First-principles data

Crystal & Case & Theory & Remark & log₁₀(k / 1 s⁻¹), barrier crossing from an intermediate, T = 25 °C & log₁₀(k / 1 s⁻¹), barrier crossing from an intermediate, T = 250 °C & log₁₀(k / 1 s⁻¹), barrier crossing from an intermediate, T = 600 °C \\
\hline
amorphous SiO₂ surface with 1.4 free OH/nm² & etch step (*O)2SiF2 + HF(g) + NH3(g) → (*O)SiF3 + *OH + NH3(g) (HF breaking the Si-O back bond, with NH3 as the proton's relay; once the site has reacted with 1 HF), at the Si that starts bonded to F at 1.58, F at 1.58, O at 1.59 and O at 1.61 Å, whose 1.59 Å bond breaks, 1.45 nm² cell & transition-state theory on rev-vdW-DF2//r2SCAN+rVV10 & r2SCAN+rVV10 missed its lab check on barriers; a barrierless path may exist; one patch of a glass that a learned potential made; one site of one small amorphous model; other bonds change too; the products lie above the transition state; the saddle may be that of another motion; the surface is metastable, as it has a lower form & 2.3 & 7.5 & 10.3 \\